Computed values

MACE-MPA-0+D3(BJ) (machine-learned potential) predicts that the neutral Hf vacancy (VHf) (site 2 of 2) in Cu4Hf3Sn4 (#121) (33 atoms per supercell, pure elements as reference) has an E_f of 2.2 eV.
DFT (PBEsol) predicts that the (101) surface plane of In5Sc4Ti (#123) (9.3 Å thick) has an E_surf of 1.4 J m-2.
HSE06 hybrid DFT gives Mn incorporated on the Ru sublattice (MnRu) in C2CaRhRu (#119) (site fraction 1/5) an energy of substitution of 1.4 eV.
r2SCAN meta-GGA gives Cu incorporated on the Co sublattice (CuCo) (site 3 of 4) in Co8NbTa3 (#156) (site fraction 1/24) (remark: doubtful) a total magnetization of the cell of 41.8 μB.
HSE06 hybrid DFT gives Ba4Na4SeS3F4 (I4mm) an E_mix (ref. BaNaSeF and BaNaSF, both P4/nmm) of 2.099 meV per atom.
r2SCAN meta-GGA gives As incorporated on the Sb sublattice (AsSb) (site 4 of 4) in Al2Ga5Sb7 (#119) (site fraction 1/14) an energy of substitution of -0.2 eV.
r2SCAN meta-GGA gives the (100) surface plane of InTi5 (#65) (8.2 Å thick) an average nearest-neighbor distance ⟨dNN⟩ of 2.780 Å, a slab thickness between the outermost nuclei of 6.668 Å and a shortest interatomic contact of 2.738 Å.
r2SCAN meta-GGA gives the (11-20) surface of RbSbTe2 (R3m) (6.7 Å film) a computed lowest direct band-gap energy E_dir of 0.917 eV.
DFT-LDA gives Ca2Pb4SSe3Te2 (#47) an average electron effective mass of 0.19 m_0.
DFT (PBEsol) gives AlCo3 (#225) an average DOS within approximately ±0.2 eV of the Fermi level of 1.174 states/eV per atom, an avg. Fermi velocity vF of 2.217 10⁵ m/s, a spin polarisation near the Fermi level of -63.96 % and a largest local magnetic moment (spin contribution) of 1.701 μB.
r2SCAN meta-GGA predicts that Co8Ta (#139) has an average DOS within approximately ±0.2 eV of the Fermi level of 0.947 states/eV per atom, a spin polarisation near the Fermi level of -67.17 % and a largest local magnetic moment (spin contribution) of 1.690 μB.
r²SCAN+D3(BJ)-ATM predicts that Al substituting for Pt in VPt3 (Pm-3m) (1 in 24) (remark: doubtful: it includes the strain energy of another functional's geometry) has an energy of substitution of -1.3 eV.
r2SCAN meta-GGA gives the (100) surface of CuZn2Al (I4/mmm) (7.5 Å film) (remark: doubtful) an average DOS within approximately ±0.2 eV of the Fermi level of 0.435 states/eV per atom.
HSE06 hybrid DFT predicts that the (0001) surface of Al4HfZr2C6 (R-3m) (16.3 Å film) has a computed band gap of 0.0 eV.
DFT (PBEsol) gives Fe2Mn2Ni3Pd (#123) an average DOS within approximately ±0.2 eV of the Fermi level of 0.817 states/eV per atom, a spin polarisation near the Fermi level of -22.50 %, a Hill-averaged shear modulus GH of 79.60 GPa, a modulus of elasticity (Hill average) of 207.6 GPa, a C11 of 292.5 GPa and a C12 of 53.85 GPa.
mBEEF gives the neutral B interstitial (B_i) in PdTa2 (#129) (24 atoms per supercell) an average DOS within approximately ±0.4 eV of the Fermi level of 0.723 states/eV per atom.